We ran DFT (r2SCAN) on Ni20Ga3B6 (space group Fm-3m) (remark: on (111)) and found that its r2SCAN potential of zero charge E_pzc is 0.23 V and its r²SCAN electrical double-layer capacitance is 17.1 μF/cm².